{"compound": "Cu(111) slab, initially bare, with F surface coverage of 9.1 atoms per square nanometre", "system": "reaction F(g) → F(surface), 0.66 nm² surface cell", "method": "r²SCAN+rVV10", "remark": "this method missed its lab check", "average reaction energy from zero to this coverage [eV]": -3.96}
{"compound": "restructured fluorinated (-111)-oriented monoclinic ZrO2 surface with F, after exchanging 3.0 × 10¹⁴ O atoms/cm² for 2 F apiece", "system": "reaction O(surface) + 2 HF(g) → 2 F(surface) + H2O(g), 1.33 nm² surface cell", "method": "RPBE//r²SCAN+rVV10", "remark": "not checked against measurements; a rebuilt layer, which a real surface needn't reach", "average reaction energy from zero to this coverage [eV]": -0.95, "mean ΔE_rxn from 2.3 nm⁻² up to this coverage [eV]": -0.49}
{"compound": "initially clean Si(100)-p(2×2) with buckled dimers after adsorption of 3.4 F atoms per nm²", "system": "reaction F(g) → F(surface), 1.18 nm² surface cell", "method": "HSE06//r²SCAN+rVV10", "remark": "r2SCAN+rVV10 missed its lab check on metals", "average reaction energy from zero to this coverage [eV]": -5.55}
{"compound": "Al(100) slab, initially bare, with Cl surface coverage of 3.1 atoms per square nanometre", "system": "reaction 1/2 Cl2(g) → Cl(surface), 1.27 nm² surface cell", "method": "RPBE//r²SCAN+rVV10", "remark": "r2SCAN+rVV10 missed its lab check; a rebuilt layer, which a real surface needn't reach", "average reaction energy from zero to this coverage [eV]": -1.96, "mean ΔE_rxn from 0.8 nm⁻² up to this coverage [eV]": -2.03}
{"compound": "AlN(10-10), with one NH2 on each top Al and one H on each top N, after replacing 1.1 NH2 per nm² by F", "system": "reaction NH2(surface) + 1/2 F2(g) → F(surface) + 1/2 N2(g) + H2(g), 0.93 nm² surface cell", "method": "HSE06//r²SCAN+rVV10", "remark": "not checked against measurements", "average reaction energy from zero to this coverage [eV]": -3.27}
{"compound": "α-quartz SiO2(0001) with 9.7 OH per nm² before adsorption, all in geminal Si(OH)2 pairs, after taking up 2.8 HCl per nm²", "system": "reaction HCl(g) → HCl(surface, split or whole), 1.44 nm² surface cell", "method": "(RPA+rSE)@PBEsol//r²SCAN+rVV10", "remark": "not checked against measurements", "average reaction energy from zero to this coverage [eV]": -0.21}
{"compound": "initially bare β-Si3N4(10-10), after adsorbing 1.5 HCl per nm²", "system": "reaction HCl(g) → HCl(surface, split or whole), 1.32 nm² cell", "method": "(RPA+rSE)@PBEsol//r²SCAN+rVV10", "remark": "not checked against measurements; a rebuilt layer, which a real surface needn't reach", "average reaction energy from zero to this coverage [eV]": -4.09}
{"compound": "OH-covered am-Al2O3 in a rearranged geometry, with 3.6 × 10¹⁴ OH/cm² replaced by Cl", "system": "reaction OH(surface) + 1/2 Cl2(g) → Cl(surface) + 1/2 O2(g) + 1/2 H2(g), 1.11 nm² surface cell", "method": "HSE06//r²SCAN+rVV10", "remark": "not checked against measurements; a rebuilt layer, which a real surface needn't reach; one patch of a glass that a learned potential made", "average reaction energy from zero to this coverage [eV]": 1.45}